First-principles data

Task: estimate the hybrid DFT (HSE06) result for trigonal Ir7Ni2 intermetallic in P-31m.
Answer: atomic volume 13 A^3/atom